First-principles data

[PET-OMAD-S (machine-learned potential)] rhombohedral Pt-Pd-Bi compound PtPd₃Bi₈ (R3̄, No. 148), (0001)-oriented surface, film thickness 3.9 Å: surface energy σ = 0.36 J m⁻²
[PBEsol] orthorhombic lutetium titanium oxide (Lu₂TiO₅) (Cmcm, No. 63), (001)-oriented surface, film thickness 5.1 Å: calculated smallest valence-to-conduction band gap at the same k-point = 3.013 eV
[BEEF-vdW] BaNiGa2 (Cmcm), Fe substituting for Ni, 1 in 8 (remark: doubtful: it includes the strain energy of another functional's geometry): substitution energy E_sub = 1.04 eV
[SCAN+rVV10] monoclinic Al₆P₄AsSb (Pm, No. 6), neutral native As interstitial, 48-atom host supercell: total magnetic moment per cell = 0.999 μB, maximum spin magnetic moment on a single atom = 0.170 μB